First-principles data

Compound  Space group  System  Functional  Result  experimental value
orthorhombic perovskite CrCaO3  -  -  r²SCAN+U  mass per unit volume 4.44 g cm⁻³; E_compound − E_competing phases 46 meV per atom  -
NbB3  C2/c, monoclinic  -  DFT (r2SCAN)  mass per unit volume 6.02 g cm⁻³; E_compound − E_competing phases 94 meV per atom; cohesive energy Ec 6.77 eV atom⁻¹; Fermi-level density of states 0.21 per eV per atom  -
Be3BaO4  P-62c, hexagonal  -  DFT (r2SCAN)  mass per unit volume 4.39 g cm⁻³; E_compound − E_competing phases 9 meV per atom; cohesive energy Ec 6.04 eV atom⁻¹  -
Zn17RhW18N36  C2/m  -  DFT (r2SCAN)  mass per unit volume 11.74 g cm⁻³; E_compound − E_competing phases 97 meV per atom; cohesive energy Ec 5.19 eV atom⁻¹  -
SnHgRb2Te4  I-42m, tetragonal  -  r²SCAN+rVV10  mass per unit volume 5.80 g cm⁻³; E_compound − E_competing phases -28 meV per atom; cohesive energy Ec 2.69 eV atom⁻¹  -
InSnBi  Pnma  -  r²SCAN+rVV10  mass per unit volume 8.42 g cm⁻³; E_compound − E_competing phases 119 meV per atom; cohesive energy Ec 2.79 eV atom⁻¹; Fermi-level density of states 0.49 per eV per atom  -
iron diboride  Pnma, orthorhombic  -  DFT (r2SCAN)  mass per unit volume 6.07 g cm⁻³; E_compound − E_competing phases 40 meV per atom; cohesive energy Ec 5.80 eV atom⁻¹  -
NaCl-type zirconium monoarsenide  -  -  DFT (r2SCAN)  mass per unit volume 6.78 g cm⁻³; cohesive energy Ec 5.55 eV atom⁻¹; Fermi-level density of states 0.505 per eV per atom  -
MgAg2SiS4  Pmn2_1, orthorhombic  -  DFT (r2SCAN)  mass per unit volume 3.81 g cm⁻³; E_compound − E_competing phases 11 meV per atom; cohesive energy Ec 3.76 eV atom⁻¹  -
Zn2GeSiN4  P21  -  DFT (r2SCAN)  mass per unit volume 5.51 g cm⁻³; E_compound − E_competing phases 6 meV per atom; cohesive energy Ec 4.46 eV atom⁻¹  -
Ti2SrO5  Cmcm, orthorhombic  -  DFT (r2SCAN)  mass per unit volume 4.48 g cm⁻³; E_compound − E_competing phases 65 meV per atom; cohesive energy Ec 6.51 eV atom⁻¹  -
Zn2GaB3C16N16  P3m1, trigonal  -  r²SCAN+rVV10  mass per unit volume 1.78 g cm⁻³; cohesive energy Ec 5.68 eV atom⁻¹  -
InCu2Zr2  P4_2/mnm, tetragonal  -  DFT (r2SCAN)  mass per unit volume 7.90 g cm⁻³; E_compound − E_competing phases -61 meV per atom; cohesive energy Ec 4.65 eV atom⁻¹; Fermi-level density of states 0.40 per eV per atom  -
Ti4SiC2  P6_3/mmc, hexagonal  -  DFT (r2SCAN)  mass per unit volume 4.44 g cm⁻³; E_compound − E_competing phases 130 meV per atom; cohesive energy Ec 6.31 eV atom⁻¹; Fermi-level density of states 0.48 per eV per atom  -
molybdenum(IV) telluride  Pmn2_1, orthorhombic  non-spin-polarized  DFT (r2SCAN)  mass per unit volume 7.03 g cm⁻³; cohesive energy Ec 3.68 eV atom⁻¹; Fermi-level density of states 0.163 per eV per atom  MoTe2 (P63/mmc): cohesive energy = 4.05 eV per atom (heats of formation); MoTe2 (hexagonal, P63/mmc): density = 7.78 g/cm³ (powder, theoretical density from lattice constants)
ordered InSb0.5P0.5  I-42d, tetragonal  -  r²SCAN+rVV10  mass per unit volume 5.34 g cm⁻³; E_compound − E_competing phases 24 meV per atom; cohesive energy Ec 3.15 eV atom⁻¹  -
AlZn3Zr2  R-3m, rhombohedral  -  DFT-PBEsol  mass per unit volume 6.86 g cm⁻³; E_compound − E_competing phases -1 meV per atom; Fermi-level density of states 0.88 per eV per atom  -
MnNaAsO4  Pnma, orthorhombic  -  r²SCAN+rVV10  mass per unit volume 4.11 g cm⁻³; E_compound − E_competing phases -5 meV per atom; cohesive energy Ec 4.57 eV atom⁻¹  -
Cu2DyGe2  I4/mmm, tetragonal  -  DFT (r2SCAN)  mass per unit volume 8.72 g cm⁻³; E_compound − E_competing phases -44 meV per atom; Fermi-level density of states 0.22 per eV per atom  -
SnHfCu2  P6_3/mmc, hexagonal  -  DFT (r2SCAN)  mass per unit volume 10.67 g cm⁻³; E_compound − E_competing phases -4 meV per atom; cohesive energy Ec 4.58 eV atom⁻¹; Fermi-level density of states 0.20 per eV per atom  -
Cu3In3O8  P21/c  -  DFT (r2SCAN)  mass per unit volume 6.50 g cm⁻³; E_compound − E_competing phases 32 meV per atom; cohesive energy Ec 4.26 eV atom⁻¹  -
Ti3NiBi2Pb2O12  P1, triclinic  -  r²SCAN+U  mass per unit volume 7.71 g cm⁻³; E_compound − E_competing phases 22 meV per atom  -
Ho5PbTe5  C2/m, monoclinic  -  r²SCAN+rVV10  mass per unit volume 8.15 g cm⁻³; E_compound − E_competing phases -11 meV per atom; Fermi-level density of states 0.21 per eV per atom  -
Dy2CN3Cl  Cmmm, orthorhombic  -  r²SCAN+rVV10  mass per unit volume 6.42 g cm⁻³; E_compound − E_competing phases -17 meV per atom  -
AgCa2SbO6  P2_1/c, monoclinic  -  r²SCAN+rVV10  mass per unit volume 5.22 g cm⁻³; E_compound − E_competing phases 47 meV per atom; cohesive energy Ec 4.77 eV atom⁻¹  -
AlTe  P63/mmc  -  optB86b-vdW  mass per unit volume 4.09 g cm⁻³; E_compound − E_competing phases -9 meV per atom  -
Ag8MnHf4O32P7  P1, triclinic  -  DFT (r2SCAN)  mass per unit volume 5.33 g cm⁻³; E_compound − E_competing phases 59 meV per atom; cohesive energy Ec 5.39 eV atom⁻¹  -
AlScCO  P6_3mc, hexagonal  -  r²SCAN+rVV10  mass per unit volume 3.60 g cm⁻³; E_compound − E_competing phases -37 meV per atom; cohesive energy Ec 6.59 eV atom⁻¹  -
MgCs2Te2  Ibam, orthorhombic  -  r²SCAN+rVV10  mass per unit volume 4.10 g cm⁻³; E_compound − E_competing phases -32 meV per atom; cohesive energy Ec 2.97 eV atom⁻¹  -
ReMoV2  Fm-3m, cubic  -  DFT (r2SCAN)  mass per unit volume 11.38 g cm⁻³; E_compound − E_competing phases -12 meV per atom; cohesive energy Ec 5.95 eV atom⁻¹; Fermi-level density of states 0.46 per eV per atom  -
ZnSbBr  Cmcm, orthorhombic  -  rev-vdW-DF2  mass per unit volume 4.87 g cm⁻³; E_compound − E_competing phases 24 meV per atom  -
Ir3Zr2Hf  Immm, orthorhombic  -  DFT (r2SCAN)  mass per unit volume 14.36 g cm⁻³; E_compound − E_competing phases 0 meV per atom; cohesive energy Ec 7.54 eV atom⁻¹; Fermi-level density of states 0.30 per eV per atom  -